DFT results

## Al4 As1 In1 Sb4 (space group I-4, no. 82), under 1 GPa pressure
HSEsol results
calculated Eg^dir: 1.933 eV
mh* (harmonic average over directions): 0.196 m₀